Simulation summary

Formula; Space group; Case; Theory; Remark; Result
TaMnGe; P-62m; -; r2SCAN; doubtful; volume 15.2 Å³ per atom
tetragonal intermetallic BaAu₂(110) surface; I4₁/amd; 9.4 Å thick film; HSE12; doubtful: it includes the strain energy of another functional's geometry; surface energy 0.45 J/m²